First-principles data

## NpNi2Si2 [I4/mmm, no. 139], biaxial ε∥ = +2.25%, (110) plane
DFT-r2SCAN results
remark: doubtful: the result may have an error that comes from the set-up or the analysis
maximum spin magnetic moment on a single atom: 3.551 μB

## LiCoFeO3 [C2]
DFT-PBEsol results
remark: doubtful: it relaxed to a cell whose proportions differ from the given one's by over 8%
maximum spin magnetic moment on a single atom: 3.699 μB